Computed values

Cd3ZnSe4 (R3m)
functional: r2SCAN meta-GGA
computed VBM–CBM gap: 1.09 eV

CsRbLi2Zn2O4 (C222), -2% uniaxial strain along [001]
functional: HSE06 hybrid DFT
computed E$_g$ (direct): 4.148 eV

WPt$_3$Zn$_2$ (P4/mmm)
functional: HSE06 hybrid DFT
lowest zone-centre optic mode frequency (negative when imaginary): 50.85 1/cm

BaCa$_3$Te$_4$ (Cmmm)
functional: LDA (VWN)
computed E$_g$ (direct): 1.417 eV

Mg$_2$SeTe (R$\bar{3}$m)
functional: PET-MAD-S 1.6 (machine-learned potential)
Hill-averaged shear modulus G$_H$: 37.48 GPa
Young's modulus (Voigt–Reuss–Hill average): 91.61 GPa
elastic stiffness c11: 104.1 GPa
elastic stiffness c12: 29.65 GPa
elastic stiffness c13: 29.82 GPa
elastic stiffness c33: 107.9 GPa

double perovskite Ba2ScTaO6 (Fm-3m)
functional: r2SCAN meta-GGA
cell volume per atom: 14.0 Å³/atom

Mg$_5$SSe$_4$ (Immm), at p = 8 GPa
functional: DD-RSH-CAM
computed E$_g$ (direct): 3.271 eV

SrAl$_2$C$_2$ (P$\bar{3}$m1), under biaxial strain of -1% in the (0001) plane
functional: DFT (PBEsol)
strain energy: 2.854 meV/atom
mean in-plane stress (negative in compression): -3.185 GPa

BaSbAsO$_6$ (P312), at p = 4 GPa
functional: DFT (PBEsol)
remark: without LO-TO splitting
highest Γ-point phonon frequency: 697 1/cm

AuCuIn$_2$Te$_4$ (I$\bar{4}$2m)
functional: B3LYP
computed VBM–CBM gap: 0.49 eV

CaSr$_3$S$_4$ (P4/mmm), under biaxial strain of +1.5% in the (100) plane
functional: DFT (PBEsol)
strain energy: 3.889 meV/atom
mean in-plane stress (negative in compression): 1.589 GPa

AlPt2Si2 (C2/m)
functional: HSE06 hybrid DFT
density of states N(E) averaged over approximately E$_F$ ± 0.2 eV: 0.208 states/eV per atom
Hill-averaged shear modulus G$_H$: 54.94 GPa
Young's modulus (Voigt–Reuss–Hill average): 148.3 GPa
Poisson's ratio (Hill): 0.350
longitudinal sound velocity v$_l$ (polycrystalline): 4.920 km s⁻¹
transverse elastic wave velocity in the polycrystal: 2.364 km s⁻¹